Relaxed structures from a DFT study of Ru(EtCp)2 adsorbed on bare Ni(111)

They can include metastable forms and reference structures, such as a clean host or a free molecule. Learned potentials proposed many of the starting structures, and made any amorphous part.

A slab (C14H18Ni64Ru, net moment 48.7 μB), relaxed in r2SCAN+rVV10 with the first 32 atoms held:
97
Lattice="9.8011 0 0 -4.9006 8.488 0 0 0 30" pbc="T T F"
Ni 0 1.415 5
Ni 2.45 1.415 5
Ni 4.901 1.415 5
Ni 7.351 1.415 5
Ni -1.225 3.537 5
Ni 1.225 3.537 5
Ni 3.675 3.537 5
Ni 6.126 3.537 5
Ni -2.45 5.659 5
Ni 0 5.659 5
Ni 2.45 5.659 5
Ni 4.901 5.659 5
Ni -3.675 7.781 5
Ni -1.225 7.781 5
Ni 1.225 7.781 5
Ni 3.675 7.781 5
Ni 1.225 0.707 7.001
Ni 3.675 0.707 7.001
Ni 6.126 0.707 7.001
Ni 8.576 0.707 7.001
Ni 0 2.829 7.001
Ni 2.45 2.829 7.001
Ni 4.901 2.829 7.001
Ni 7.351 2.829 7.001
Ni -1.225 4.951 7.001
Ni 1.225 4.951 7.001
Ni 3.675 4.951 7.001
Ni 6.126 4.951 7.001
Ni -2.45 7.073 7.001
Ni 0 7.073 7.001
Ni 2.45 7.073 7.001
Ni 4.901 7.073 7.001
Ni -1.21 2.108 8.986
Ni 1.236 2.117 8.997
Ni 3.69 2.124 9.008
Ni 6.14 2.104 8.976
Ni -2.434 4.234 8.962
Ni 2.461 4.244 8.992
Ni 4.908 4.237 8.987
Ni 0.022 4.254 9.005
Ni -3.66 6.36 8.972
Ni -1.199 6.36 8.98
Ni 1.228 6.367 9
Ni 3.674 6.362 8.984
Ni -2.424 8.473 9.016
Ni 0.02 8.472 8.999
Ni 2.452 8.461 9.031
Ni 4.899 8.471 9.002
Ni 4.912 1.442 10.95
Ni 6.159 3.52 10.929
Ni -2.443 5.621 10.897
Ni 2.481 5.631 10.945
Ni 0.019 1.393 10.984
Ni 2.466 1.408 10.987
Ni 7.394 1.413 10.963
Ni -1.21 3.503 10.956
Ni 1.251 3.498 10.994
Ni 3.688 3.55 11.046
Ni 0.04 5.604 11.043
Ni 4.934 5.656 10.95
Ni -3.656 7.778 10.965
Ni -1.232 7.766 11.009
Ni 3.71 7.736 11.07
Ni 1.272 7.802 11.099
C -0.066 7.064 12.678
H -1.078 7.533 12.827
C 0.142 5.654 13.025
H 5.147 1.307 13.099
Ru 3.616 5.564 13.091
C 1.111 7.83 13.096
H 5.749 3.41 13.236
H -3.179 5.95 13.197
H -0.681 5.021 13.35
C 5.859 0.717 13.704
H 6.816 1.251 13.658
C 5.314 4.235 13.784
C 1.411 5.575 13.762
C 5.777 5.578 13.764
C 1.985 6.885 13.818
H -4.296 8.324 14.069
H 1.501 4.828 14.542
C 4.208 4.162 14.683
C 4.98 6.362 14.654
H 2.477 7.285 14.694
H 3.635 3.277 14.915
C 5.236 7.793 14.988
C 5.338 0.682 15.145
H 4.335 0.252 15.182
C 4.038 5.46 15.248
H 4.322 8.263 15.364
H 5.295 1.689 15.563
H -2.528 7.465 15.658
H 5.982 0.082 15.791
H 3.279 5.732 15.967
C -3.445 7.933 16.022
H 1.668 0.496 16.225
H -3.713 7.449 16.963

A slab (C14H18Ni64Ru, net moment 48.9 μB), relaxed in r2SCAN+rVV10 with the first 32 atoms held:
97
Lattice="9.8011 0 0 -4.9006 8.488 0 0 0 30" pbc="T T F"
Ni 0 1.415 5
Ni 2.45 1.415 5
Ni 4.901 1.415 5
Ni 7.351 1.415 5
Ni -1.225 3.537 5
Ni 1.225 3.537 5
Ni 3.675 3.537 5
Ni 6.126 3.537 5
Ni -2.45 5.659 5
Ni 0 5.659 5
Ni 2.45 5.659 5
Ni 4.901 5.659 5
Ni -3.675 7.781 5
Ni -1.225 7.781 5
Ni 1.225 7.781 5
Ni 3.675 7.781 5
Ni 1.225 0.707 7.001
Ni 3.675 0.707 7.001
Ni 6.126 0.707 7.001
Ni 8.576 0.707 7.001
Ni 0 2.829 7.001
Ni 2.45 2.829 7.001
Ni 4.901 2.829 7.001
Ni 7.351 2.829 7.001
Ni -1.225 4.951 7.001
Ni 1.225 4.951 7.001
Ni 3.675 4.951 7.001
Ni 6.126 4.951 7.001
Ni -2.45 7.073 7.001
Ni 0 7.073 7.001
Ni 2.45 7.073 7.001
Ni 4.901 7.073 7.001
Ni -1.206 2.115 8.993
Ni 1.248 2.096 8.991
Ni 3.671 2.099 8.981
Ni 6.121 2.121 9.018
Ni -2.443 4.247 8.99
Ni 0.004 4.238 8.979
Ni 2.459 4.232 8.968
Ni 4.916 4.24 8.984
Ni -3.656 6.374 9.035
Ni -1.207 6.384 8.997
Ni 1.232 6.359 8.98
Ni 3.692 6.36 8.983
Ni -4.869 8.469 9.02
Ni -2.445 8.455 9.023
Ni 0.002 8.478 8.983
Ni 2.466 8.479 8.982
Ni 4.924 1.416 10.938
Ni 1.235 3.534 10.95
Ni 3.657 3.533 10.923
Ni -0.019 1.409 10.969
Ni 2.425 1.366 10.979
Ni 7.376 1.397 10.961
Ni -1.197 3.514 10.987
Ni 6.156 3.55 11.03
Ni -2.385 5.627 10.964
Ni 0.037 5.618 10.956
Ni 2.464 5.637 10.951
Ni 4.881 5.637 10.986
Ni 1.278 7.764 10.954
Ni 3.668 7.76 10.976
Ni -1.149 7.723 11.094
Ni -3.716 7.714 11.269
C 3.424 0.503 12.73
C 1.947 0.574 12.819
H 4.052 1.352 13.011
H 5.81 2.41 13.049
Ru 6.242 5.369 13.039
C -1.054 7.65 13.114
H 1.066 7.993 13.123
H 1.443 1.463 13.197
H 3.581 3.978 13.341
C -3.402 7.771 13.395
C 5.716 3.315 13.642
H 0.603 6.402 13.692
C -2.227 6.968 13.713
C 0.312 7.456 13.728
C 4.539 4.11 13.831
H -0.393 4.493 13.817
H 8.182 2.371 13.919
H -4.28 7.803 14.028
C 6.749 3.794 14.516
C -1.746 3.097 14.732
H -2.047 6.662 14.738
C -0.525 4.003 14.784
C 4.84 5.097 14.804
H 0.377 3.426 15.005
H 5.045 0.556 15.206
C 6.179 4.89 15.234
H 4.167 5.867 15.151
C 0.405 7.983 15.163
H 1.421 7.869 15.548
H -0.622 4.777 15.551
H 7.98 2.516 15.661
H -0.269 7.446 15.834
H -3.116 5.485 15.98
